[r2SCAN] Ba2Zn3Si (Fmmm, #69): nearest-neighbour Zn–Si distance = 2.47 angstrom, nearest-neighbour Ba–Zn distance = 3.46 angstrom
[r²SCAN+rVV10] C6H5F3N2OS (Pnma, #62): nearest-neighbour C–S distance = 1.67 angstrom
[r²SCAN+rVV10] Ca9Bi3N2 (P-3m1, #164): nearest-neighbour Ca–N distance = 2.35 angstrom, nearest-neighbour Ca–Bi distance = 3.47 angstrom
[r2SCAN] NaTiIO6 (P-31c, #163): nearest-neighbour I–O distance = 1.88 angstrom, nearest-neighbour Ti–O distance = 1.97 angstrom, nearest-neighbour Na–O distance = 2.45 angstrom
[r2SCAN] Li2MgHfO4 (I-4m2): nearest-neighbour Hf–O distance = 2.06 angstrom, nearest-neighbour Li–O distance = 2.09 angstrom, nearest-neighbour Mg–O distance = 2.10 angstrom
[r2SCAN] Rb2Cu2ScS4 (C2/m): nearest-neighbour Cu–S distance = 2.31 angstrom, nearest-neighbour Sc–S distance = 2.60 angstrom, nearest-neighbour Rb–S distance = 3.32 angstrom
[r2SCAN] Sc2FeCu (P4/mmm, #123): nearest-neighbour Sc–Fe distance = 2.77 angstrom, nearest-neighbour Sc–Cu distance = 2.82 angstrom
[r2SCAN] AgAu3Zn6 (P21/m): nearest-neighbour Au–Zn distance = 2.69 angstrom, nearest-neighbour Ag–Zn distance = 2.72 angstrom, nearest-neighbour Zn–Zn distance = 2.72 angstrom
[r²SCAN+rVV10] CsRb2As (P6_3/mmc, #194): nearest-neighbour Rb–As distance = 3.47 angstrom, nearest-neighbour Cs–As distance = 3.59 angstrom
[r2SCAN] Y4Rh3Ir (P4/mmm, #123): nearest-neighbour Y–Ir distance = 2.95 angstrom, nearest-neighbour Y–Rh distance = 2.95 angstrom
[r²SCAN+rVV10] C2H4CdIN5 (P21/c): nearest-neighbour N–H distance = 1.01 angstrom, nearest-neighbour C–N distance = 1.32 angstrom, nearest-neighbour Cd–N distance = 2.19 angstrom, nearest-neighbour Cd–I distance = 2.72 angstrom
[r²SCAN+rVV10] ZrOTe (P4/nmm, #129): nearest-neighbour Zr–O distance = 2.18 angstrom, nearest-neighbour Zr–Te distance = 3.07 angstrom
[r2SCAN] FrNaPbF6 (P312, #149): nearest-neighbour Pb–F distance = 2.08 angstrom, nearest-neighbour Na–F distance = 2.31 angstrom, nearest-neighbour Fr–F distance = 3.08 angstrom
[r2SCAN] Ca3Rh2 (R-3, #148): nearest-neighbour Rh–Rh distance = 2.76 angstrom, nearest-neighbour Ca–Rh distance = 2.85 angstrom
[r2SCAN] Co2NiRh3 (Cmmm, #65): nearest-neighbour Co–Rh distance = 2.58 angstrom, nearest-neighbour Ni–Rh distance = 2.58 angstrom
[r2SCAN] Ti3Ta3Sn2 (Pmm2, #25): nearest-neighbour Ti–Ta distance = 2.60 angstrom, nearest-neighbour Ti–Ti distance = 2.61 angstrom, nearest-neighbour Ta–Ta distance = 2.62 angstrom, nearest-neighbour Ti–Sn distance = 2.92 angstrom
[r2SCAN] La5Ru3Ge2 (I2_13, #199): nearest-neighbour Ru–Ge distance = 2.61 angstrom, nearest-neighbour La–Ru distance = 2.77 angstrom
[r²SCAN+U] KPuO2(NO3)3 (C2/c, #15): nearest-neighbour N–O distance = 1.21 angstrom, nearest-neighbour Pu–O distance = 1.73 angstrom, nearest-neighbour K–O distance = 2.90 angstrom
[r2SCAN] Ca3MgNi8 (R3m, #160): nearest-neighbour Ni–Ni distance = 2.44 angstrom, nearest-neighbour Ca–Ni distance = 2.83 angstrom, nearest-neighbour Mg–Ni distance = 2.86 angstrom
[r2SCAN] MgCu4 (I4/m): nearest-neighbour Cu–Cu distance = 2.50 angstrom, nearest-neighbour Mg–Cu distance = 2.63 angstrom
[r2SCAN] Cu7Al3 (C2/m, #12): nearest-neighbour Cu–Al distance = 2.51 angstrom, nearest-neighbour Cu–Cu distance = 2.54 angstrom
[r2SCAN] K4CuPu3O12 (Im-3m, #229): nearest-neighbour Pu–O distance = 1.91 angstrom, nearest-neighbour Cu–O distance = 2.29 angstrom, nearest-neighbour K–O distance = 2.97 angstrom
[r2SCAN] Cs3ZnSn4 (Pmmn, #59): nearest-neighbour Zn–Sn distance = 2.72 angstrom, nearest-neighbour Cs–Sn distance = 3.82 angstrom
[r2SCAN] CaCo2B6 (Immm, #71): nearest-neighbour B–B distance = 1.71 angstrom, nearest-neighbour Co–B distance = 2.03 angstrom, nearest-neighbour Ca–B distance = 2.72 angstrom